r2SCAN+rVV10//rev-vdW-DF2 predicts that the (10-11) surface of WAl5 [P6322] (outer planes as cut: Al/W/Al/Al at depths of 0.0/0.3/0.6/1.0 Å) (remark: not checked against measurements) has a work function of 4.11 eV. PBEsol predicts that the [11̄0]-oriented step edge on the (110) face of MoSi₂ (C11b structure, unreconstructed, one layer high, from the vicinal (1 1 -1) surface with terraces 7.8 Å wide, second lowest-energy edge termination in PBEsol at midway chemical potentials, whose least coordinated atom is Si with 5 neighbours, stoichiometric) (remark: such dipoles came out smaller than the few measured ones) has a step dipole moment per period (positive if it lowers the work function) of -0.259 D. HSE06 on r2SCAN geometries gives an H atom (neighbours Ga at 1.57 Å (which has 3 O); nearest O at 2.52 and 2.76 Å) at an O vacancy holding one H (charge +1; as H on metal; the missing O was bonded to 3 In and 1 Ga; nearest metals Ga at 1.8 Å, In at 2.4 Å, In at 2.5 Å, In at 2.5 Å and Ga at 3.6 Å) in a-InGaZnO (In:Ga:Zn = 2:1:2) (remark: such values missed their lab check, which had only other elements; a learned potential made the glass) a quadrupole coupling C_Q of ²H of 0.074 MHz and a field-gradient asymmetry η of 0.00. r2SCAN+rVV10 predicts that the reaction Be (adatom) + Ga (top layer) → Be (top layer) + Ga (adatom) (an adatom's exchange into the top layer) on clean GaP (110) (lateral cell area of 1.25 nm²) (remark: not checked against measurements) has a reaction energy of -0.76 eV. RPBE//rev-vdW-DF2 predicts that the reaction Ni(EtCp)2(g) + 6 Al(CH3)2Cl(g) → NiAl3(s) + 3 Al(CH3)Cl2(g) + 23/7 cyclo[C(CHCH3)CHCHCHCH](g) + 131/14 H2(g) (remark: this method missed its lab check, putting depositions too far uphill) has an electronic reaction energy of 5.32 eV, a reaction free energy with each gas at 1 bar (200 °C) of -0.12 eV, a reaction free energy with each gas at 1 bar (300 °C) of -0.94 eV and a reaction free energy with each gas at 1 bar (400 °C) of -1.77 eV. RPBE//rev-vdW-DF2 predicts that Co(PF₃)₂(ads) → Co(PF₃)(ads) + PF₃(ads) on mixed-terminated (Al/Co) CoAl(110) (remark: this method puts whole depositions too far uphill) has a reaction energy (each species adsorbed separately) of -0.38 eV. harmonic transition-state theory on rev-vdW-DF2 predicts that CNH(ads) → NH(ads) + C(ads) on W(110) (remark: this method missed its lab check on barriers) has a log10 of the forward rate constant in s⁻¹ (200 °C) of 3.6, a log10 of the forward rate constant in s⁻¹ (300 °C) of 5.3, a log10 of the forward rate constant in s⁻¹ (400 °C) of 6.4 and a log10 of the backward rate constant in s⁻¹ (300 °C, per site at unit coverages) of -5.8. transition-state theory on ωB97M-V//r2SCAN+rVV10 predicts that the reaction O-H* + GeH4 → O-GeH3* + H2 on amorphous SiO₂ with 4.1×10¹⁴ OH/cm² (1.45 nm² supercell, gas pressure 10 Pa) (remark: r2SCAN+rVV10 missed its lab check on sticking probabilities; one patch of a glass that a learned potential made; the adsorbed and transition states count from slightly different forms of the surface; the slab has a lower form) has a Arrhenius activation energy of the reaction from the adsorbed state (250 °C) of 1.75 eV and a log10 of the rate constant of the reaction from the adsorbed state in s⁻¹ (250 °C) of -5.6. LAK ΔSCF on r2SCAN geometries gives an In atom (with a share of the trapped electrons; neighbours O at 2.13, 2.14 and 2.29 Å; nearest metal In at 2.92 Å; 2.65 Å from the defect) at interstitial H (charge -1; as a hydroxyl; nearest metals Zn at 2.4 Å, Ga at 2.6 Å, In at 2.6 Å, In at 2.7 Å and Ga at 2.9 Å) in InGaZnO₄ (amorphous, low density, 5.24 g/cm³) (remark: not checked against measurements; a learned potential made the glass; metals trap two of the electrons, and in HSE06 such forms are almost never as stable as charge +1; without the cell's charged background, about 0.2 eV higher per unit of positive charge) a core-level In 3d binding-energy shift (relative to its element's mean in the defect-free film) of -0.16 eV. ωB97M-V/SMD//B3LYP-D4 predicts that the aqueous cleavage of the Si-N bond of Si(SiH3)(NH2)2-NHSiH3 (a cluster model of silicon-rich nitride) by F⁻ (3 further explicit waters, etchant at 1 mol/L, associative path) (remark: this method missed its lab check; in ωB97M-V/SMD it lies below a neighboring minimum, so is no barrier from that side) has a Gibbs energy of the second transition state relative to the separated reactants (H transfer, 25 °C) of 65.1 kJ/mol. one-shot HSE06 on r2SCAN+rVV10 orbitals and geometries gives an isolated slab with 4 metal-atom layers built from bulk P42/nmc Hf₀.₅Zr₀.₅O₂ in the (001) orientation (indexing cell: 3.6 × 3.6 × 5.2 Å, cation order: alternating Hf/Zr planes, H₂O coverage: 2 per 26 Å² cell on each face) (remark: not checked against measurements) an energy of the crystal that it was cut from relative to the bulk monoclinic (P21/c) phase of 125.5 meV per cation. PBEsol predicts that the W(110)/TaN/W(110) heterostructure with bcc W and a melt-and-quench TaN layer of about 10 Å (most stable of 3 small samples, stacking sequence given bottom to top, close-packed rows aligned) (remark: the same calculation in r2SCAN missed its lab check; a learned potential made the glass) has a rigid work of separation (at the weakest rigid cut) of 5.38 J/m², a relaxed work of separation (at the weakest rigid cut) of 3.64 J/m², a rigid work of separation (between the lower W and the TaN) of 5.97 J/m² and a rigid work of separation (between the TaN and the upper W) of 5.99 J/m². optB86b-vdW gives a 5-layer stack of BN in Ab Ba Ac Cb Bc stacking (site order: bottom to top, uppercase = anion) (remark: not checked against measurements) a mean electrostatic potential at layer 2's atoms minus layer 1's (from the bottom) of 26.0 mV, a mean electrostatic potential at layer 3's atoms minus layer 2's (from the bottom) of 143.7 mV, a mean electrostatic potential at layer 4's atoms minus layer 3's (from the bottom) of 142.9 mV and a mean electrostatic potential at layer 5's atoms minus layer 4's (from the bottom) of -19.2 mV. ωB97M-V/SMD//B3LYP-D4 with no outer waters predicts that AuI₃²⁻ (aq) (trigonal planar, singlet) has a HOMO energy of -7.361 eV, a LUMO energy (may be a diffuse state) of 0.714 eV, a continuum solvation energy of -644.2 kJ/mol and a dipole moment (about the center of mass) of 2.42 D. rev-vdW-DF2 predicts that PtSi(011) (Si termination, axes b < a < c) with a PF₃ adlayer (lateral cell area: 1.58 nm²) has a work function (0.6 per nm²) of 5.03 eV, a mean Bader charge per adsorbate (0.6 per nm²) of 0.10 e, a work function (5.1 per nm²) of 5.63 eV and a mean Bader charge per adsorbate (5.1 per nm²) of -0.05 e. PBE0-D3(BJ)//ωB97X-D3(BJ) predicts that gas-phase TaF₄(NH₂) fragmenting into TaF₃(NH₂) and atomic fluorine (remark: not checked against measurements) has a bond dissociation energy at 0 K of 6.10 eV. PBEsol gives the type A step (close-packed edge, {100}-type riser) between (111) terraces of ScAl₃ (L12 structure, unreconstructed, one layer high, from the vicinal (112) surface with terraces 6.7 Å wide, second lowest-energy edge termination in PBEsol at midway chemical potentials, whose least coordinated atom is Al with 7 neighbours, with 0.33 fewer Sc atoms per period than the crystal and its terraces would have, for the Sc atom with 9 neighbours within 3.46 Å) an outward displacement from the bulk site (normal to the vicinal surface) of -0.04 Å, a mean change in its bond lengths from the bulk of -1.3 % and a centre of its occupied d states (relative to the Fermi level) of -1.51 eV. HISS gives O interstitial in amorphous In-Zn-O (In:Zn = 1:2) (at a site where it rests at charge 0 as a peroxide ion, with O bonded to Zn at 1.99 Å, In at 2.13 Å, Zn at 2.45 Å, and O bonded to Zn at 2.08 Å, In at 2.30 Å, In at 2.31 Å) (remark: a learned potential made the glass; not checked against measurements, and a related check on crystals missed; one site in one model; includes a lasting rearrangement of the glass) a transition level below conduction band (0/-2) of 1.27 eV and a transition level above valence band (0/-2) of 1.66 eV. r2SCAN+rVV10 predicts that wurtzite AlN with Mg on 16.7% of the cation sites and Hf on 16.7% of the cation sites ((0001) film at -1% biaxial strain, one quasi-random Al32Mg8Hf8N48 cell) has a density of 4.837 g/cm³, an effective polar phonon frequency (perpendicular to c) of 620 cm-1 and an effective polar phonon frequency (along c) of 522 cm-1. HISS predicts that V_Si near the interface of a pseudomorphic Si₀.₇₅Ge₀.₂₅ epilayer on Si(001) (0.7 Å deep on the Si side of interface 1, 4 Si bonds at the site) (remark: one site in one model; a nearby site is lower; a lower state of another sort isn't counted; the same calculation in HSE06 missed its lab check) has a transition level above valence band of Si0.75Ge0.25 (+1/0) of 0.20 eV, a transition level above valence band of Si0.75Ge0.25 (0/-1) of 0.60 eV and a transition level above valence band of Si0.75Ge0.25 (-1/-2) of 0.85 eV. HSE06-D3(BJ)//r2SCAN+rVV10 gives the reaction MoCp2H2 → MoH(C5H5)2* + H* (MoCp2H2 = bis(cyclopentadienyl)dihydridomolybdenum) on amorphous MoO₃ with 4.1 OH/nm² (model of the native oxide on Mo) (slab cell with a surface area of 1.46 nm²) (remark: not checked against measurements; one patch of a glass that a learned potential made) a reaction energy (from the separated reactants to the adsorbed products) of -0.96 eV. rev-vdW-DF2 predicts that a single O-for-Ti substitution 4.2 Å deep in the Si-terminated C49-TiSi₂(021) slab (axes a < c < b, O relaxes off the site) (remark: the real surface would probably be partly covered by its own adatoms) has a height of O above the clean surface's top atoms of -2.83 Å, a displacement of O from the lattice site of 1.72 Å, a distance from O to the nearest Si of 1.80 Å, a distance from O to the nearest Ti of 2.13 Å, a Bader charge of O of -1.65 e and a largest displacement of a host atom of 0.26 Å. r2SCAN+rVV10 predicts that monoclinic (P21/c) HfO2 with Sr on 3.12% of the cation sites and compensating vacancies on 1.56% of the O sites (clamped to the polar phase's (001) plane at 0% biaxial strain, in its own lowest orientation, one quasi-random Hf31SrO63 cell) (remark: not checked against measurements) has an energy relative to the polar Pca21 film of -25.6 meV per formula unit. HISS gives a substitutional sulfur impurity at the oxygen site (S_{O}) in monoclinic HfO₂ [P2₁/c, No. 14] (O site with Hf coordination number 3 and average bond distance 2.08 Å, supercell moment 0 μB for charge +4, 1 μB for charge +3, metastable atomic arrangement for charge +3) (remark: it has rearranged away from the named sites; the same atoms are lower as another defect; a lower electronic state was found; one charge is never the lowest (negative U); the host also self-traps holes; such barriers missed their lab check, and real ones can be far lower) a classical capture barrier from the configuration-coordinate curves (hole capture at charge +3) of 0.04 eV and a Marcus capture barrier (hole capture at charge +3) of 0.00 eV. r2SCAN on r2SCAN+rVV10 geometries predicts that a C atom (in CO; bonded to O, and to Ni of the surface) of reacted Cr(CO)6 (split into C5CrO5 (on Ni and Si) and CO (on Ni)) on clean (010)-oriented NiSi surface (Pnma convention, b shorter than a and c) (adsorbed at an areal density of 0.89/nm²) (remark: the thin slab distorts; the surface is metastable, as it has a lower form; other products may be lower) has a Bader charge of C (ground state) of 0.97 e, a Bader charge of C (with the core hole, counting its charge) of 0.32 e and an adsorbate's gain of Bader electrons with the core hole (which overstates the charge transfer) of 1.08. r2SCAN + a Boltzmann size-effect model predicts that fluorite-type PtAl2 [Fm-3m] ((111) top surface, current along [10-1], single crystal with fully diffuse surfaces) (remark: not checked against measurements; its bulk resistivity comes from a calculation that missed its lab check) has a thin-film resistivity at 295 K (5 nm thick) of 15.3 μΩ cm, a thin-film resistivity at 295 K (10 nm thick) of 11.0 μΩ cm and a thin-film resistivity at 295 K (20 nm thick) of 8.73 μΩ cm. PBEsol predicts that vacancy-compensated Y-doped Pca2₁ ZrO₂, Y on 6.25% of cation sites and vacancies on 1.56% of O sites (biaxially strained (+1%) (001) film, one Zr₃₀Y₂O₆₃ special quasi-random supercell, monodomain state, direction 1 the long axis and direction 3 the polar axis, with P measured from fluorite) (remark: not checked against measurements) has a piezoelectric constant e33 of -1.67 C/m², a piezoelectric constant e31 of -1.73 C/m², a piezoelectric constant e32 of -1.72 C/m², a piezoelectric constant e15 of -0.32 C/m² and a piezoelectric constant e24 of 0.68 C/m². PBEsol ΔSCF on r2SCAN+rVV10 geometries predicts that a C atom (in C5H7O2, which has no bond to the surface; bonded to O and 2 C; one of 2 alike) of reacted acetylacetone (enol) (split into C5H7O2 (with no bond to the surface) and H (on N)) on Si₃N₄(0001) (β phase, NH₂: 6.0 nm⁻², NH: 6.0 nm⁻²) (adsorbed at an areal density of 0.67/nm²) (remark: its lab check passed, but had no case like this; other products may be lower) has a core-level C 1s binding energy (from the vacuum level of the adsorbate-free surface, calibrated to one measured line) of 290.45 eV. PBEsol gives InP [F-43m] (under a constant hydrostatic pressure of 8 GPa, in tension along [111], other stresses relaxed, stress and strain counted from the hydrostatic state) (remark: not checked against measurements) an ideal tensile strength (first peak of the true stress) of 21.6 GPa and an engineering tensile strain at the peak stress of 25 %. optB86b-vdW gives anti-aligned bilayer SnS₂ under interlayer sliding (initial stacking AbC AcB, final stacking AbC BaC) (site order: bottom to top, uppercase = anion) (remark: the same calculation in r2SCAN+rVV10 missed its lab check; sensitive to the choice of valence shells) a width of a shear domain wall (Frenkel-Kontorova model) of 3.48 nm. RPBE gives Mo impurity at the (112̄3) symmetric tilt boundary with [11̄00] tilt axis in hexagonal close-packed Ru (0.83 nm² per solute atom) (remark: only its sign in r2SCAN was checked against measurements) a Rice-Wang change in the work of separation per solute atom (negative if embrittling) (solute at its most stable site on either fracture surface) of 0.03 eV. PBE0-D3(BJ)//ωB97X-D3(BJ) predicts that the electron-attachment-induced fragmentation of vapor-phase NHF into NF⁻ and neutral H (remark: not checked against measurements) has a thermochemical threshold energy at 0 K of 2.99 eV.